Calculated properties

| Formula | Symmetry | Functional | Real relative permittivity (n² − k²) at 633 nm | Imaginary part of the relative permittivity at 633 nm |
|---|---|---|---|---|
| BaZnIn3 | I-4m2 | r²SCAN | -1.4 | 23 |
| Y5Ir4Pd intermetallic | P4/mmm | r²SCAN | -8.6 | 10 |
| YbPb2P2 | R-3m | r2SCAN+rVV10 | 14 | 11 |
| La6FeBi2 intermetallic | Fm-3m | r2SCAN+rVV10 | 6.6 | 18 |